DFT results

## Sn₂S₃ (101) with an Ag (111) overlayer, coincidence cell 2
r2SCAN+rVV10 with HSE06 band edges results
remark: this method failed a lab check: a barrier's change between two metals on one substrate
Schottky barrier to the conduction band: 0.310 eV
Schottky barrier to the valence band: 0.914 eV

## monolayer GeSe on a Re (101̄0) electrode
r2SCAN+rVV10 with HSE06 band edges results
remark: the sheet didn't stay whole; this method failed a lab check: a barrier's change between two contacts, against spectra
Schottky barrier to the conduction band: 0.687 eV
Schottky barrier to the valence band: 1.18 eV

## monolayer InSe on TiC(100)
r2SCAN+rVV10 with HSE06 band edges results
remark: this method failed a lab check: a barrier's change between two contacts, against spectra
Schottky barrier to the conduction band: 0.510 eV
Schottky barrier to the valence band: 1.90 eV

## Ag(111) on Li3PO4(110) (lithiophosphate structure)
r2SCAN+rVV10 with HSE06 band edges results
Schottky barrier to the conduction band: 4.82 eV

## CaPdF₆ (011̄2) with a Pd₂B (101) overlayer
r2SCAN+rVV10 with HSE06 band edges results
remark: this method failed a lab check: a barrier's change between two metals on one substrate
Schottky barrier to the conduction band: 1.03 eV
Schottky barrier to the valence band: 3.40 eV

## monolayer MoSi₂N₄ on a Ti (101̄0) electrode
r2SCAN+rVV10 with HSE06 band edges results
remark: this method failed a lab check: a barrier's change between two contacts, against spectra
Schottky barrier to the conduction band: -0.0411 eV
Schottky barrier to the valence band: 2.42 eV

## Cu(111) on ZnO(10−10) (wurtzite structure)
r2SCAN+rVV10 with HSE06 band edges results
Schottky barrier to the conduction band: 0.302 eV
experiment: Cu on ZnO: Schottky barrier for electrons = 0.45 eV (nonpolar face, vacuum cleaved, I-V)

## BeSe (110) with a NiSi₂ (110) overlayer
r2SCAN+rVV10 with HSE06 band edges results
remark: this method failed a lab check: a barrier's change between two metals on one substrate
Schottky barrier to the conduction band: 1.50 eV
Schottky barrier to the valence band: 1.84 eV